Simulation summary

Ni2Al3 in P-3m1, F at a vacancy of Ni near Ni on Al's site, replacing one 2d Al atom by RPBE (remark: not checked against measurements) -> formation energy relative to that of off-center F on Al's site, at the 2d Al site -0.44 eV